First-principles data

Task: estimate the HSE result for nitrogen on the oxygen site near the interface of a-Al₂O₃ on a-InGaZnO₄ (0.2 Å deep in a-InGaZnO₄, measured from interface 1) (remark: one site in one model; shallow levels aren't counted; includes a wider rearrangement of the stack; its depth differs with its charge).
Answer: stable charge state q at E_F = E_V (amorphous InGaZnO₄) 7 e

Q: What does r²SCAN give for Fe on Ga's site with added H near the interface of amorphous HfO2 on amorphous InGaZnO4 (2.9 Å into the amorphous InGaZnO4 from interface 1) (remark: one site in one model; shallow levels aren't counted)?
A: The stable charge state q at E_F = E_V (amorphous InGaZnO₄) is 2 e and the stable defect charge for the Fermi level at the bottom of the conduction band of amorphous InGaZnO₄ is 1 e.

Q: What does HISS give for C_O-H complex near the a-SiO₂/a-InGaZnO₄ interface (6.7 Å deep in a-InGaZnO₄, measured from interface 2) (remark: one site in one model; shallow levels aren't counted; the passivant doesn't stay bonded at the defect; a nearby site is lower; a lower state of another sort isn't counted; includes a wider rearrangement of the stack; its depth differs with its charge)?
A: The stable charge state q at E_F = E_V (amorphous InGaZnO₄) is 7 e and the stable defect charge for the Fermi level at the bottom of the conduction band of amorphous InGaZnO₄ is 3 e.